At the PBEsol ΔSCF on r2SCAN geometries level, the Hᵢ–Cl(O) pair in cuprite (dicopper oxide) (charge 0, atom: Cu with 1 O at 1.96 Å, 1 Cl at 2.19 Å and 2 Cu at 2.41 to 2.52 Å, part of the defect) (remark: such values missed their lab check, which had only other elements) shows a Cu 2p core-level shift relative to the perfect crystal of -0.14 eV.
According to PBEsol ΔSCF on r2SCAN geometries, the S(As)–Cu(Ga) pair in gallium(III) arsenide (charge -1, atom: Cu with 1 S at 2.35 Å and 3 As at 2.37 Å, part of the defect) (remark: such values missed their lab check, which had only other elements; one k-point can split like atoms by about 0.3 eV) has a Cu 2p XPS chemical shift vs. Cu on the Ga site (q = -2) of 0.24 eV.